pyridine adsorbed on hydroxylated wurtzite ZnO(0001), with 5.6 bridging OH per nm², coverage 0.92 per nm², intact by rev-vdW-DF2//r²SCAN+rVV10 (remark: not checked against measurements; the slab has an unscreened polarization field; a bond of the surface opens) => adsorption energy (negative if bound) -0.72 eV
NH3 adsorbed on 4H-SiC(0001), with one OH on each top Si atom, coverage 1.02 per nm², intact by RPA@PBEsol//r²SCAN+rVV10 (remark: not checked against measurements; an idealized termination) => adsorption energy (negative if bound) -0.32 eV
SiMeCl3 adsorbed on hydroxylated α-Al2O3(0001), with 15.3 bridging OH per nm², coverage 0.73 per nm², intact by HSE06-D3//r²SCAN+rVV10 (remark: not checked against measurements) => adsorption energy (negative if bound) -0.65 eV
CH3 adsorbed on hydroxylated monoclinic HfO2(-111), with 2.3 terminal OH and 2.3 bridging OH per nm², coverage 0.76 per nm², intact by RPBE-D3//r²SCAN+rVV10 (remark: not checked against measurements) => adsorption energy (negative if bound) -0.45 eV
HfCl4 adsorbed on F-terminated Si(100)-(2×1) with one F per dimer atom, coverage 0.85 per nm², intact by HSE06-D3//r²SCAN+rVV10 (remark: not checked against measurements; at best metastable, as a reacted form is lower in r2SCAN+rVV10) => adsorption energy (negative if bound) -0.69 eV
Al(N(CH3)2)3 adsorbed on Al-terminated γ-TiAl(110) by RPBE//rev-vdW-DF2 (remark: the same calculation in rev-vdW-DF2 missed its lab check) => adsorption energy E_ads (negative = bound) -1.03 eV, formation energy referenced to solid Al and gas-phase CH4, NH3 and H2 5.42 eV
O2/InP(110) adsorption system with a bare substrate, coverage 0.68 per nm², intact by RPBE-D3//r²SCAN+rVV10 (remark: the same calculation in r2SCAN+rVV10 missed its lab check; a bond of the surface opens) => adsorption energy (negative if bound) -0.93 eV
EtI adsorbed on TiN(111), with a full layer of NH in the places of the next N, coverage 1.08 per nm², intact by r²SCAN+rVV10 (remark: not checked against measurements; an idealized termination) => adsorption energy (negative if bound) -0.44 eV
H2O adsorbate on (021)-oriented C49 TiSi2 terminated by its Si plane (lattice constants a < c < b) by optB88-vdW//rev-vdW-DF2 (remark: the same calculation in rev-vdW-DF2 missed its lab check) => adsorption energy E_ads (negative = bound) -0.39 eV
HNMe2 adsorbed on a free monolayer of MoS2, coverage 0.72 per nm², intact by ωB97M-V//r²SCAN+rVV10 (remark: not checked against measurements) => adsorption energy (negative if bound) -0.43 eV
SiCl4 adsorbed on hydroxylated monoclinic ZrO2(-111), with 2.3 terminal OH, 2.3 bridging OH and 2.3 H2O per nm², coverage 0.75 per nm², intact by RPBE-D3//r²SCAN+rVV10 (remark: not checked against measurements; at best metastable, as a reacted form is lower in r2SCAN+rVV10; a bond of the surface opens) => adsorption energy (negative if bound) -0.80 eV
WO2I2 on Si-terminated tetragonal WSi2(112) by rev-vdW-DF2 (remark: this method missed its lab check; the surface itself rearranges; some starts fell apart, so it may be short-lived) => adsorption energy E_ads (negative = bound) -3.14 eV, formation energy referenced to solid W and gas-phase HI, H2O and H2 -3.90 eV
CpH adsorbed on Al/Ni-terminated NiAl(110) precovered with 6.4 Al(CH3) per nm², 0.94 nm² cell by r²SCAN+rVV10//rev-vdW-DF2 (remark: the same calculation in rev-vdW-DF2 missed its lab check on clean surfaces) => adsorption energy E_ads (negative = bound) -0.29 eV
BCl3 adsorbed on bare cubic TaN(100), distorted, coverage 0.65 per nm², intact by RPA@PBEsol//r²SCAN+rVV10 (remark: not checked against measurements; the program warned about an electronic state; distant slab atoms move, so it may depend on the cell's size; the thin slab distorts; the surface is metastable, as it has a lower form; a bond of the surface opens) => adsorption energy (negative if bound) -2.56 eV
WOF4 adsorbed on α-cristobalite SiO2(101) with 4.9 single silanols per nm², coverage 0.61 per nm², intact by rev-vdW-DF2//r²SCAN+rVV10 (remark: the same calculation in r2SCAN+rVV10 missed its lab check) => adsorption energy (negative if bound) -0.90 eV
Si2H6/NiSi2(111) (Si-terminated) by rev-vdW-DF2 (remark: this method missed its lab check) => adsorption energy E_ads (negative = bound) -0.36 eV, formation energy relative to SiH4(g) and H2(g) -0.25 eV